A Ga atom (neighbours O at 1.83, 1.85, 1.86 and 1.92 Å; nearest metal Zn at 2.93 Å; 6.03 Å from the defect) at an O vacancy holding one H (charge 0; as H on metal; the missing O was bonded to 3 Ga; nearest metals Ga at 1.8 Å, Ga at 1.9 Å, Ga at 2.3 Å, Zn at 3.1 Å and Zn at 3.2 Å) in amorphous Ga-Zn oxide (Ga:Zn = 1:1) was studied in HSE06 on r2SCAN geometries (remark: a learned potential made the glass; this form is never the stable one in HSE06), where its s-channel spin population in the atom's projector augmented-wave sphere equals -0.001 electrons, its p-electron spin moment of the atom within its PAW sphere equals -0.001 electrons and its d-projected spin population within the atomic PAW sphere equals 0.000 electrons. An In atom (neighbours O at 2.03, 2.03, 2.09 and 2.41 Å; nearest metal In at 2.83 Å; 3.02 Å from the defect) at an O vacancy holding one H (charge 0; as H on metal; the missing O was bonded to 1 In, 1 Ga and 1 Zn; nearest metals Zn at 1.4 Å, Ga at 2.0 Å, In at 3.0 Å, In at 3.2 Å and Ga at 3.3 Å) in amorphous InGaZnO4 (cooled at 270 K/ps) was studied in r²SCAN (remark: a learned potential made the glass; it may ionize in a larger cell; this form is never the stable one in HSE06), where its s-channel spin population in the atom's projector augmented-wave sphere equals 0.041 electrons, its p-electron spin moment of the atom within its PAW sphere equals 0.041 electrons and its d-projected spin population within the atomic PAW sphere equals 0.013 electrons. Within HSE06 on r2SCAN geometries, an In atom (neighbours O at 2.06, 2.09, 2.16, 2.22 and 2.28 Å; nearest metal Zn at 3.01 Å; 4.7 Å from the defect) at an O vacancy (charge +1; the missing O was bonded to 2 Ga and 1 Zn; nearest metals Ga at 1.9 Å, Zn at 2.0 Å, Ga at 2.2 Å, Ga at 3.7 Å and Zn at 3.9 Å) in a-InGaZnO (In:Ga:Zn = 1:3:2) (remark: a learned potential made the glass; this form is never the stable one in HSE06) is found to have a s-channel spin population in the atom's projector augmented-wave sphere of 0.001 electrons, a p-electron spin moment of the atom within its PAW sphere of 0.001 electrons and a d-projected spin population within the atomic PAW sphere of 0.001 electrons. An O atom (neighbours Zn at 1.94 Å (which has 3 O), Zn at 2.02 Å (4 O), Zn at 2.16 Å (5 O), In at 2.24 Å (6 O); 2.77 Å from the defect) at interstitial H (charge 0; as H on metal; nearest metals Zn at 1.7 Å, Zn at 1.7 Å, Zn at 2.6 Å, Zn at 2.8 Å and Zn at 3.1 Å) in a-InGaZnO (In:Ga:Zn = 2:1:3) was studied in HSE06 on r2SCAN geometries (remark: a learned potential made the glass; this form is never the stable one in HSE06), where its s-channel spin population in the atom's projector augmented-wave sphere equals 0.002 electrons and its p-electron spin moment of the atom within its PAW sphere equals 0.111 electrons. Within LAK on r2SCAN geometries, a Ga atom (neighbours O at 1.83, 1.83, 1.85 and 1.91 Å; nearest metal Ga at 2.96 Å; 3.72 Å from the defect) at an O vacancy (charge +1; the missing O was bonded to 2 Ga and 1 Zn; nearest metals Ga at 1.6 Å, Ga at 1.7 Å, Zn at 2.2 Å, Ga at 2.9 Å and Ga at 3.2 Å) in amorphous Ga-Zn mixed oxide with a molar Ga-to-Zn ratio of 5:1 (remark: a learned potential made the glass; this form is never the stable one in HSE06) is found to have a s-channel spin population in the atom's projector augmented-wave sphere of 0.006 electrons, a p-electron spin moment of the atom within its PAW sphere of 0.004 electrons and a d-projected spin population within the atomic PAW sphere of 0.001 electrons. Within HSE06 on r2SCAN geometries, an O atom (neighbours Zn at 1.99 Å (which has 4 O), In at 2.09 Å (5 O), Zn at 2.16 Å (4 O), Zn at 2.16 Å (5 O); 2.43 Å from the defect) at interstitial H (charge 0; as H on metal; nearest metals Zn at 1.7 Å, Zn at 1.7 Å, Ga at 2.5 Å, Zn at 2.9 Å and In at 3.4 Å) in a-InGaZnO (In:Ga:Zn = 1:3:6) (remark: a learned potential made the glass; the structure isn't a minimum in HSE06; this form is never the stable one in HSE06) is found to have a s-channel spin population in the atom's projector augmented-wave sphere of 0.005 electrons and a p-electron spin moment of the atom within its PAW sphere of 0.084 electrons. A Ga atom (neighbours O at 1.84, 1.87, 1.87 and 1.89 Å; nearest metal Ga at 3.09 Å; 4.93 Å from the defect) at an O vacancy holding one H (charge 0; as H on metal; the missing O was bonded to 3 Ga; nearest metals Ga at 1.9 Å, Ga at 2.0 Å, Ga at 3.0 Å, Ga at 3.0 Å and Ga at 3.0 Å) in Ga₂O₃ in the amorphous state was studied in HSE06 on r2SCAN geometries (remark: a learned potential made the glass; this form is never the stable one in HSE06), where its s-channel spin population in the atom's projector augmented-wave sphere equals 0.008 electrons, its p-electron spin moment of the atom within its PAW sphere equals 0.005 electrons and its d-projected spin population within the atomic PAW sphere equals 0.001 electrons. A Zn atom (neighbours O at 1.96, 1.99, 2.04 and 2.11 Å; nearest metal Ga at 2.96 Å; 4.58 Å from the defect) at an O vacancy (charge +1; the missing O was bonded to 1 In and 2 Ga; nearest metals Ga at 1.8 Å, Ga at 2.3 Å, In at 3.3 Å, In at 3.3 Å and Ga at 3.5 Å) in a-InGaZnO (In:Ga:Zn = 1:2:1) was studied in r²SCAN (remark: a learned potential made the glass; this form is never the stable one in HSE06), where its s-channel spin population in the atom's projector augmented-wave sphere equals 0.002 electrons, its p-electron spin moment of the atom within its PAW sphere equals 0.001 electrons and its d-projected spin population within the atomic PAW sphere equals 0.001 electrons. Within HSE06 on r2SCAN geometries, a Zn atom (neighbours O at 1.87, 1.89 and 2.09 Å; nearest metal Ga at 2.97 Å; 2.06 Å from the defect) at an O vacancy (charge +1; the missing O was bonded to 1 In, 1 Ga and 2 Zn; nearest metals Ga at 1.7 Å, Zn at 2.1 Å, Zn at 2.2 Å, In at 2.4 Å and Zn at 3.5 Å) in amorphous In-Ga-Zn oxide (In:Ga:Zn = 4:2:3) (remark: a learned potential made the glass; this form is never the stable one in HSE06) is found to have a s-channel spin population in the atom's projector augmented-wave sphere of 0.006 electrons, a p-electron spin moment of the atom within its PAW sphere of 0.016 electrons and a d-projected spin population within the atomic PAW sphere of 0.017 electrons. Within r²SCAN, an H atom (neighbours Zn at 1.83 Å (which has 4 O), Zn at 2.09 Å (4 O); nearest O at 2.21 and 2.30 Å) with the most spin in its sphere at interstitial H (charge 0; as H on metal; nearest metals Zn at 1.8 Å, Zn at 2.1 Å, Ga at 2.4 Å, Zn at 2.4 Å and Zn at 2.9 Å) in a-InGaZnO (In:Ga:Zn = 1:1:4) (remark: a learned potential made the glass; this form is never the stable one in HSE06) is found to have a s-channel spin population in the atom's projector augmented-wave sphere of 0.253 electrons. A Zn atom (neighbours O at 1.91 and 1.91 Å; nearest metal Zn at 2.61 Å; 2.23 Å from the defect) with the most spin in its sphere at an O vacancy holding one H (charge 0; as H on metal; the missing O was bonded to 4 Zn; nearest metals Zn at 1.7 Å, Zn at 2.1 Å, Zn at 2.2 Å, Zn at 2.7 Å and Ga at 3.2 Å) in amorphous Ga-Zn mixed oxide with a molar Ga-to-Zn ratio of 1:5 was studied in LAK on r2SCAN geometries (remark: a learned potential made the glass; it may ionize in a larger cell; this form is never the stable one in HSE06), where its s-channel spin population in the atom's projector augmented-wave sphere equals 0.118 electrons, its p-electron spin moment of the atom within its PAW sphere equals 0.058 electrons and its d-projected spin population within the atomic PAW sphere equals -0.001 electrons. An O atom (neighbours Zn at 1.97 Å (which has 4 O), Zn at 2.06 Å (4 O), In at 2.16 Å (6 O), In at 2.26 Å (6 O); 3.02 Å from the defect) at an O vacancy (charge +1; the missing O was bonded to 2 In and 2 Zn; nearest metals Zn at 1.7 Å, In at 2.3 Å, In at 2.8 Å, Zn at 3.1 Å and Ga at 3.1 Å) in a-InGaZnO (In:Ga:Zn = 1:1:2) was studied in r²SCAN (remark: a learned potential made the glass; it may ionize in a larger cell; this form is never the stable one in HSE06), where its s-channel spin population in the atom's projector augmented-wave sphere equals 0.008 electrons and its p-electron spin moment of the atom within its PAW sphere equals 0.042 electrons. An In atom (neighbours O at 2.04, 2.05, 2.16, 2.33, 2.40 and 2.56 Å; nearest metal Ga at 2.96 Å; 2.49 Å from the defect) at interstitial H (charge 0; as H on metal; nearest metals Zn at 1.7 Å, In at 2.3 Å, In at 2.5 Å, In at 3.1 Å and Zn at 3.2 Å) in amorphous In-Ga-Zn oxide (In:Ga:Zn = 5:1:6) was studied in LAK on r2SCAN geometries (remark: a learned potential made the glass; the structure isn't a minimum in HSE06; this form is never the stable one in HSE06), where its s-channel spin population in the atom's projector augmented-wave sphere equals -0.003 electrons, its p-electron spin moment of the atom within its PAW sphere equals -0.003 electrons and its d-projected spin population within the atomic PAW sphere equals 0.000 electrons. Within LAK on r2SCAN geometries, an In atom (neighbours O at 2.06, 2.10, 2.10, 2.14 and 2.29 Å; nearest metal Ga at 3.06 Å; 5.05 Å from the defect) at an O vacancy (charge +1; the missing O was bonded to 4 In; nearest metals In at 2.2 Å, In at 2.3 Å, In at 2.5 Å, In at 2.7 Å and Ga at 3.3 Å) in a-InGaZnO (In:Ga:Zn = 4:1:1) (remark: a learned potential made the glass; it may ionize in a larger cell; this form is never the stable one in HSE06) is found to have a s-channel spin population in the atom's projector augmented-wave sphere of 0.006 electrons, a p-electron spin moment of the atom within its PAW sphere of 0.004 electrons and a d-projected spin population within the atomic PAW sphere of 0.000 electrons. Within HSE06 on r2SCAN geometries, an O atom (neighbours Ga at 1.86 Å (which has 4 O), Ga at 1.91 Å (4 O), Ga at 2.04 Å (4 O); 2.67 Å from the defect) at an O vacancy holding one H (charge 0; as H on metal; the missing O was bonded to 2 In and 1 Ga; nearest metals In at 1.8 Å, Ga at 1.9 Å, In at 2.4 Å, Ga at 3.2 Å and Ga at 3.3 Å) in amorphous In-Ga mixed oxide with a molar In-to-Ga ratio of 1:2 (remark: a learned potential made the glass; it may ionize in a larger cell; this form is never the stable one in HSE06) is found to have a s-channel spin population in the atom's projector augmented-wave sphere of 0.006 electrons and a p-electron spin moment of the atom within its PAW sphere of 0.033 electrons. Within HSE06 on r2SCAN geometries, an O atom (neighbours In at 2.05 Å (which has 4 O), Zn at 2.06 Å (4 O), In at 2.16 Å (5 O), In at 2.38 Å (6 O); 2.68 Å from the defect) at interstitial H (charge 0; as H on metal; nearest metals Zn at 1.7 Å, Ga at 3.0 Å, Zn at 3.4 Å, In at 3.4 Å and In at 3.5 Å) in amorphous In-Ga-Zn oxide (In:Ga:Zn = 2:1:2) (remark: a learned potential made the glass; the structure isn't a minimum in HSE06; this form is never the stable one in HSE06) is found to have a s-channel spin population in the atom's projector augmented-wave sphere of 0.004 electrons and a p-electron spin moment of the atom within its PAW sphere of 0.072 electrons. Within HSE06 on r2SCAN geometries, an O atom (neighbours In at 2.10 Å (which has 6 O), In at 2.12 Å (4 O), In at 2.18 Å (6 O); 3.3 Å from the defect) at an O vacancy (charge +1; the missing O was bonded to 2 In and 2 Zn; nearest metals Zn at 1.9 Å, In at 2.0 Å, In at 2.1 Å, Zn at 2.3 Å and Zn at 3.1 Å) in amorphous In-Zn oxide (In:Zn = 1:1) (remark: a learned potential made the glass; it may ionize in a larger cell; this form is never the stable one in HSE06) is found to have a s-channel spin population in the atom's projector augmented-wave sphere of 0.004 electrons and a p-electron spin moment of the atom within its PAW sphere of 0.051 electrons. An In atom (neighbours O at 2.02, 2.11, 2.13, 2.16 and 2.22 Å; nearest metal In at 3.12 Å; 2.3 Å from the defect) at an O vacancy (charge +1; the missing O was bonded to 3 In and 1 Ga; nearest metals Ga at 1.8 Å, In at 2.3 Å, In at 2.6 Å, In at 2.7 Å and Ga at 3.6 Å) in amorphous In-Ga oxide (In:Ga = 1:1) was studied in LAK on r2SCAN geometries (remark: a learned potential made the glass; this form is never the stable one in HSE06), where its s-channel spin population in the atom's projector augmented-wave sphere equals 0.005 electrons, its p-electron spin moment of the atom within its PAW sphere equals 0.006 electrons and its d-projected spin population within the atomic PAW sphere equals 0.007 electrons. Within LAK on r2SCAN geometries, an O atom (neighbours Ga at 1.82 Å (which has 4 O), Ga at 1.93 Å (3 O), In at 2.18 Å (5 O); 3.2 Å from the defect) at an O vacancy (charge +1; the missing O was bonded to 1 In and 3 Ga; nearest metals Ga at 1.8 Å, Ga at 2.1 Å, Ga at 2.5 Å, In at 2.5 Å and Ga at 3.2 Å) in a-InGaZnO (In:Ga:Zn = 1:4:1) (remark: a learned potential made the glass; this form is never the stable one in HSE06) is found to have a s-channel spin population in the atom's projector augmented-wave sphere of 0.007 electrons and a p-electron spin moment of the atom within its PAW sphere of 0.066 electrons. An In atom (neighbours O at 2.06, 2.10, 2.20, 2.20, 2.45 and 2.48 Å; nearest metal Ga at 3.01 Å; 5.13 Å from the defect) at an O vacancy (charge +1; the missing O was bonded to 1 In and 2 Ga; nearest metals Ga at 1.8 Å, In at 2.3 Å, Ga at 2.6 Å, Ga at 3.4 Å and Ga at 3.8 Å) in amorphous In-Ga-Zn oxide (In:Ga:Zn = 2:3:1) was studied in LAK on r2SCAN geometries (remark: a learned potential made the glass; this form is never the stable one in HSE06), where its s-channel spin population in the atom's projector augmented-wave sphere equals 0.002 electrons, its p-electron spin moment of the atom within its PAW sphere equals 0.001 electrons and its d-projected spin population within the atomic PAW sphere equals 0.001 electrons. Within r²SCAN, a Zn atom (neighbours O at 1.95, 2.01, 2.04 and 2.05 Å; nearest metal Zn at 2.78 Å; 2.26 Å from the defect) at an O vacancy holding one H (charge 0; as H on metal; the missing O was bonded to 1 In and 2 Zn; nearest metals In at 1.7 Å, Zn at 2.2 Å, Zn at 2.5 Å, Zn at 2.6 Å and Zn at 3.1 Å) in amorphous In-Zn oxide (In:Zn = 1:5) (remark: a learned potential made the glass; this form is never the stable one in HSE06) is found to have a s-channel spin population in the atom's projector augmented-wave sphere of -0.001 electrons, a p-electron spin moment of the atom within its PAW sphere of -0.001 electrons and a d-projected spin population within the atomic PAW sphere of 0.003 electrons. Within r²SCAN, a Ga atom (neighbours O at 1.86, 1.87, 1.94, 1.95 and 2.21 Å; nearest metal Ga at 2.73 Å; 2.01 Å from the defect) at an O vacancy holding one H (charge 0; as H on metal; the missing O was bonded to 2 Ga and 1 Zn; nearest metals Ga at 1.9 Å, Ga at 2.0 Å, Zn at 2.1 Å, Ga at 2.6 Å and Zn at 3.1 Å) in amorphous Ga-Zn oxide (Ga:Zn = 2:1) (remark: a learned potential made the glass; this form is never the stable one in HSE06) is found to have a s-channel spin population in the atom's projector augmented-wave sphere of 0.005 electrons, a p-electron spin moment of the atom within its PAW sphere of 0.004 electrons and a d-projected spin population within the atomic PAW sphere of 0.002 electrons. Within LAK on r2SCAN geometries, an O atom (neighbours Ga at 1.87 Å (which has 4 O), Ga at 1.89 Å (4 O), Ga at 2.00 Å (4 O); 2.35 Å from the defect) at an O vacancy (charge +1; the missing O was bonded to 1 Ga and 2 Zn; nearest metals Ga at 1.7 Å, Zn at 1.9 Å, Zn at 2.3 Å, Ga at 3.0 Å and Ga at 3.5 Å) in amorphous Ga-Zn mixed oxide with a molar Ga-to-Zn ratio of 1:2 (remark: a learned potential made the glass; this form is never the stable one in HSE06) is found to have a s-channel spin population in the atom's projector augmented-wave sphere of 0.009 electrons and a p-electron spin moment of the atom within its PAW sphere of 0.083 electrons. Within r²SCAN, a Zn atom (neighbours O at 1.92, 1.96, 2.08, 2.08 and 2.19 Å; nearest metal Zn at 2.61 Å; 3.9 Å from the defect) at interstitial H (charge 0; as H on metal; nearest metals In at 1.9 Å, Ga at 2.0 Å, Zn at 2.4 Å, In at 3.5 Å and Zn at 3.6 Å) in a-InGaZnO (In:Ga:Zn = 3:1:1) (remark: a learned potential made the glass; the structure isn't a minimum in HSE06; this form is never the stable one in HSE06) is found to have a s-channel spin population in the atom's projector augmented-wave sphere of -0.005 electrons, a p-electron spin moment of the atom within its PAW sphere of 0.001 electrons and a d-projected spin population within the atomic PAW sphere of 0.023 electrons.